DFT results

With LAK on r2SCAN geometries, we obtain for an O atom (bonded to 1 In and 2 Ga; 3.63 Å from the defect) at interstitial H (charge -1; as H on metal; nearest metals Ga at 1.6 Å, Zn at 2.0 Å, Ga at 2.7 Å, Ga at 2.8 Å and Zn at 3.0 Å) in a-InGaZnO$_4$ (cooling rate 3 K/ps) (remark: such values missed their lab check; a learned potential made the glass; usually not the lowest form at this charge) a C_Q(¹⁷O) of 4.75 MHz.